We ran G0W0 from r2SCAN (with r2SCAN's spin-orbit coupling added) on GeLi2S4Zn (Pmn21) and found that its calculated minimum direct band gap (G0W0+SOC) is 4.08 eV and its calculated difference between the direct and fundamental band gaps (G0W0+SOC) is 0.00 eV.
We ran G0W0 from r2SCAN (with r2SCAN's spin-orbit coupling added) on Bi2Li3LuS6 (P-3m1) and found that its calculated minimum direct band gap (G0W0+SOC) is 1.70 eV and its calculated difference between the direct and fundamental band gaps (G0W0+SOC) is 0.03 eV.
We ran G0W0 from r2SCAN (with r2SCAN's spin-orbit coupling added) on BrF4Rb (I4/mcm) and found that its calculated minimum direct band gap (G0W0+SOC) is 7.75 eV and its calculated difference between the direct and fundamental band gaps (G0W0+SOC) is 0.09 eV.
When BaCdHSb (P-3m1) is calculated with G0W0 from r2SCAN (with r2SCAN's spin-orbit coupling added), the calculated minimum direct band gap (G0W0+SOC) is 1.26 eV and the calculated difference between the direct and fundamental band gaps (G0W0+SOC) is 0.00 eV.
We ran G0W0 from r2SCAN (with r2SCAN's spin-orbit coupling added) on BiO4P (I41/amd) and found that its calculated minimum direct band gap (G0W0+SOC) is 5.87 eV and its calculated difference between the direct and fundamental band gaps (G0W0+SOC) is 0.03 eV.
When LiAsTe2 (R-3m) is calculated with G0W0 from r2SCAN (with r2SCAN's spin-orbit coupling added), the calculated minimum direct band gap (G0W0+SOC) is 1.40 eV and the calculated difference between the direct and fundamental band gaps (G0W0+SOC) is 0.29 eV.
When InS (Pnnm) is calculated with G0W0 from r2SCAN (with r2SCAN's spin-orbit coupling added), the calculated minimum direct band gap (G0W0+SOC) is 2.68 eV and the calculated difference between the direct and fundamental band gaps (G0W0+SOC) is 0.31 eV.
When In2MgSe4 (R-3m) is calculated with G0W0 from r2SCAN (with r2SCAN's spin-orbit coupling added), the calculated minimum direct band gap (G0W0+SOC) is 1.60 eV and the calculated difference between the direct and fundamental band gaps (G0W0+SOC) is 0.00 eV.
When Li2ZnSiS4 (Pmn21) is calculated with G0W0 from r2SCAN (with r2SCAN's spin-orbit coupling added), the calculated minimum direct band gap (G0W0+SOC) is 4.88 eV and the calculated difference between the direct and fundamental band gaps (G0W0+SOC) is 0.00 eV.
We ran G0W0 from r2SCAN (with r2SCAN's spin-orbit coupling added) on Br2ISi6 (C2/m) and found that its calculated minimum direct band gap (G0W0+SOC) is 2.39 eV and its calculated difference between the direct and fundamental band gaps (G0W0+SOC) is 0.51 eV.
We ran G0W0 from r2SCAN (with r2SCAN's spin-orbit coupling added) on AuCs2I6Sc (P4/mmm) and found that its calculated minimum direct band gap (G0W0+SOC) is 2.55 eV and its calculated difference between the direct and fundamental band gaps (G0W0+SOC) is 1.12 eV.
When Hg2O2Sr (C2/m) is calculated with G0W0 from r2SCAN (with r2SCAN's spin-orbit coupling added), the calculated minimum direct band gap (G0W0+SOC) is 3.02 eV and the calculated difference between the direct and fundamental band gaps (G0W0+SOC) is 0.21 eV.
We ran G0W0 from r2SCAN (with r2SCAN's spin-orbit coupling added) on galena (PbS) and found that its calculated minimum direct band gap (G0W0+SOC) is 0.49 eV and its calculated difference between the direct and fundamental band gaps (G0W0+SOC) is 0.00 eV.
We ran G0W0 from r2SCAN (with r2SCAN's spin-orbit coupling added) on AuNa5Sb2 (R-3m) and found that its calculated minimum direct band gap (G0W0+SOC) is 1.68 eV and its calculated difference between the direct and fundamental band gaps (G0W0+SOC) is 0.80 eV.
We ran G0W0 from r2SCAN (with r2SCAN's spin-orbit coupling added) on C2O10SY2 (C2/c) and found that its calculated minimum direct band gap (G0W0+SOC) is 8.48 eV and its calculated difference between the direct and fundamental band gaps (G0W0+SOC) is 0.04 eV.
When BiCs2H2In (Imm2) is calculated with G0W0 from r2SCAN (with r2SCAN's spin-orbit coupling added), the calculated minimum direct band gap (G0W0+SOC) is 1.93 eV and the calculated difference between the direct and fundamental band gaps (G0W0+SOC) is 0.02 eV.
When CaHSI (Ima2) is calculated with G0W0 from r2SCAN (with r2SCAN's spin-orbit coupling added), the calculated minimum direct band gap (G0W0+SOC) is 6.27 eV and the calculated difference between the direct and fundamental band gaps (G0W0+SOC) is 0.28 eV.
We ran G0W0 from r2SCAN (with r2SCAN's spin-orbit coupling added) on BaCN2 (I4/mcm) and found that its calculated minimum direct band gap (G0W0+SOC) is 4.83 eV and its calculated difference between the direct and fundamental band gaps (G0W0+SOC) is 0.15 eV.
We ran G0W0 from r2SCAN on lithium niobate-type MgO3Ti and found that its calculated minimum direct band gap (G0W0+SOC) is 5.86 eV and its calculated difference between the direct and fundamental band gaps (G0W0+SOC) is 0.18 eV.
When AuBaFSe (Cmme) is calculated with G0W0 from r2SCAN (with r2SCAN's spin-orbit coupling added), the calculated minimum direct band gap (G0W0+SOC) is 2.72 eV and the calculated difference between the direct and fundamental band gaps (G0W0+SOC) is 0.02 eV.
When SrCd2Sb2 (P-3m1) is calculated with G0W0 from r2SCAN (with r2SCAN's spin-orbit coupling added), the calculated minimum direct band gap (G0W0+SOC) is 0.48 eV and the calculated difference between the direct and fundamental band gaps (G0W0+SOC) is 0.06 eV.
We ran G0W0 from r2SCAN (with r2SCAN's spin-orbit coupling added) on CsNaTe (Pnma) and found that its calculated minimum direct band gap (G0W0+SOC) is 3.73 eV and its calculated difference between the direct and fundamental band gaps (G0W0+SOC) is 0.00 eV.
When Cd5Cl2Te4 (C2/c) is calculated with G0W0 from r2SCAN (with r2SCAN's spin-orbit coupling added), the calculated minimum direct band gap (G0W0+SOC) is 1.90 eV and the calculated difference between the direct and fundamental band gaps (G0W0+SOC) is 0.00 eV.
We ran G0W0 from r2SCAN (with r2SCAN's spin-orbit coupling added) on Ac3ScO6 (P21/c) and found that its calculated minimum direct band gap (G0W0+SOC) is 5.64 eV and its calculated difference between the direct and fundamental band gaps (G0W0+SOC) is 0.00 eV.
We ran G0W0 from r2SCAN (with r2SCAN's spin-orbit coupling added) on Ca3In2N4 (C2/c) and found that its calculated minimum direct band gap (G0W0+SOC) is 2.01 eV and its calculated difference between the direct and fundamental band gaps (G0W0+SOC) is 0.00 eV.
When InLiS2 (Pna21) is calculated with G0W0 from r2SCAN (with r2SCAN's spin-orbit coupling added), the calculated minimum direct band gap (G0W0+SOC) is 3.88 eV and the calculated difference between the direct and fundamental band gaps (G0W0+SOC) is 0.00 eV.
We ran G0W0 from r2SCAN (with r2SCAN's spin-orbit coupling added) on CsAgS (Cmcm) and found that its calculated minimum direct band gap (G0W0+SOC) is 3.81 eV and its calculated difference between the direct and fundamental band gaps (G0W0+SOC) is 0.31 eV.
When KGeSiH (P63mc) is calculated with G0W0 from r2SCAN (with r2SCAN's spin-orbit coupling added), the calculated minimum direct band gap (G0W0+SOC) is 2.52 eV and the calculated difference between the direct and fundamental band gaps (G0W0+SOC) is 0.12 eV.
When rhombohedral Br3GeRb is calculated with G0W0 from r2SCAN (with r2SCAN's spin-orbit coupling added), the calculated minimum direct band gap (G0W0+SOC) is 2.69 eV and the calculated difference between the direct and fundamental band gaps (G0W0+SOC) is 0.00 eV.
When AgScS2 (R3m) is calculated with G0W0 from r2SCAN (with r2SCAN's spin-orbit coupling added), the calculated minimum direct band gap (G0W0+SOC) is 3.21 eV and the calculated difference between the direct and fundamental band gaps (G0W0+SOC) is 0.78 eV.
We ran G0W0 from r2SCAN (with r2SCAN's spin-orbit coupling added) on chalcopyrite AlLiTe2 and found that its calculated minimum direct band gap (G0W0+SOC) is 3.52 eV and its calculated difference between the direct and fundamental band gaps (G0W0+SOC) is 0.00 eV.
When K2TaNbO6 (R3m) is calculated with G0W0 from r2SCAN (with r2SCAN's spin-orbit coupling added), the calculated minimum direct band gap (G0W0+SOC) is 3.67 eV and the calculated difference between the direct and fundamental band gaps (G0W0+SOC) is 0.00 eV.